{"compound": "MgNiO₂", "space_group": "Pmmm, No. 47", "system": "-1.5% uniaxial strain along [001]", "method": "PET-OMat-S (machine-learned potential)", "highest zone-centre vibration of the computed cell [cm⁻¹]": 546.1, "energy relative to the unstrained cell [meV/atom]": 1.640, "uniaxial stress, positive in tension [GPa]": -3.821}
{"compound": "Zn2AsI", "space_group": "I-42d", "method": "SevenNet-0 (machine-learned potential)", "highest zone-centre vibration of the computed cell [cm⁻¹]": 232.3}
{"compound": "Cd₂CsNa₂O₄Rb", "space_group": "Cm, No. 8", "method": "PBEsol", "highest zone-centre vibration of the computed cell [cm⁻¹]": 468.8, "energy of mixing from CsNaCdO2 and RbNaCdO2 in the C2/m structure [meV/atom]": 1.121}
{"compound": "GeLa₃S₂", "space_group": "Immm, No. 71", "method": "PET-OMAD-S (machine-learned potential)", "highest zone-centre vibration of the computed cell [cm⁻¹]": 237.5}
{"compound": "BeSe₂Zn", "space_group": "P4̄m2, No. 115", "method": "PBEsol", "highest zone-centre vibration of the computed cell [cm⁻¹]": 518.9, "energy of mixing from ZnSe and BeSe in the F-43m structure [meV/atom]": 23.88}
{"compound": "Ti3Pb", "space_group": "Cmcm", "method": "MACE-MPA-0 (machine-learned potential)", "highest zone-centre vibration of the computed cell [cm⁻¹]": 182.5}
{"compound": "CrN₃Y₂", "space_group": "C2/m, No. 12", "method": "r2SCAN", "highest zone-centre vibration of the computed cell [cm⁻¹]": 688.3, "largest spin moment on one atom [μB]": 2.709}
{"compound": "Pt₂YZn₃", "space_group": "Cmmm, No. 65", "method": "MACE-MPA-0 (machine-learned potential)", "highest zone-centre vibration of the computed cell [cm⁻¹]": 216.1}
{"compound": "As₄Ca₅Sr₃", "space_group": "C2, No. 5", "method": "HSE06", "highest zone-centre vibration of the computed cell [cm⁻¹]": 237.2, "energy of mixing from Sr2As and Ca2As in the I4/mmm structure [meV/atom]": 44.28}
{"compound": "VWZr", "space_group": "Imma, No. 74", "method": "PET-OMAD-S (machine-learned potential)", "highest zone-centre vibration of the computed cell [cm⁻¹]": 319.1}
{"compound": "CuP₂SbTi₂", "space_group": "Pmm2, No. 25", "method": "PET-OMAD-S (machine-learned potential)", "highest zone-centre vibration of the computed cell [cm⁻¹]": 334.9, "energy of mixing from CuTi2Sb3 and CuTi2P3 in the P-4m2 structure [meV/atom]": 78.95}
{"compound": "Al₂BiSb", "space_group": "P4̄m2, No. 115", "method": "PBEsol", "highest zone-centre vibration of the computed cell [cm⁻¹]": 323.2}
{"compound": "yttrium(III) sulfide", "space_group": "P3̄m1, No. 164", "method": "rVV10", "highest zone-centre vibration of the computed cell [cm⁻¹]": 301.4}
{"compound": "Br₄SSeSr₄", "space_group": "C2/m, No. 12", "method": "HSE06+D3", "highest zone-centre vibration of the computed cell [cm⁻¹]": 210.9, "energy of mixing from Sr2SeBr2 and Sr2SBr2 in the R-3m structure [meV/atom]": 2.668}
{"compound": "Ti5Cd", "space_group": "P2/m", "method": "PET-OMat-S (machine-learned potential)", "highest zone-centre vibration of the computed cell [cm⁻¹]": 241.7}
{"compound": "Ag₄Ge₂STe₅", "space_group": "Cm, No. 8", "method": "r2SCAN", "highest zone-centre vibration of the computed cell [cm⁻¹]": 284.4, "energy of mixing from Ag2GeS3 and Ag2GeTe3 in the Cmc21 structure [meV/atom]": 21.61}
{"compound": "Cl₂Sr₂Te", "space_group": "P3̄m1, No. 164", "method": "PET-OMat-S+D3(BJ) (machine-learned potential)", "highest zone-centre vibration of the computed cell [cm⁻¹]": 191.3}
{"compound": "CaMnO₆SeSr", "space_group": "I4̄, No. 82", "method": "PET-OMat-S (machine-learned potential)", "remark": "not the ground state", "highest zone-centre vibration of the computed cell [cm⁻¹]": 545.5}
{"compound": "L10 MnPd", "space_group": "P4/mmm", "system": "+2% uniaxial strain along [001]", "method": "PET-OMat-S (machine-learned potential)", "remark": "doubtful: it relaxed to a cell whose proportions differ from the given one's by over 8%", "highest zone-centre vibration of the computed cell [cm⁻¹]": 209.1, "energy relative to the unstrained cell [meV/atom]": 0.489, "uniaxial stress, positive in tension [GPa]": 0.426}
{"compound": "C₃Ge₄Sn₃", "space_group": "Cm, No. 8", "method": "PBEsol", "highest zone-centre vibration of the computed cell [cm⁻¹]": 683.0}
{"compound": "AsAuCa", "space_group": "Cmcm, No. 63", "method": "r2SCAN", "highest zone-centre vibration of the computed cell [cm⁻¹]": 220.8}
{"compound": "Cd₄S₃Te", "space_group": "P4̄3m, No. 215", "method": "r2SCAN", "highest zone-centre vibration of the computed cell [cm⁻¹]": 263.3, "energy of mixing from CdTe and CdS in the F-43m structure [meV/atom]": 32.00}
{"compound": "Bi7Sb", "space_group": "R3m", "method": "LDA", "highest zone-centre vibration of the computed cell [cm⁻¹]": 123.3, "energy of mixing from Bi and Sb in the R-3m structure [meV/atom]": 2.585}
{"compound": "F₄K₂O₂W", "space_group": "C2/m, No. 12", "method": "PBEsol", "highest zone-centre vibration of the computed cell [cm⁻¹]": 852.7}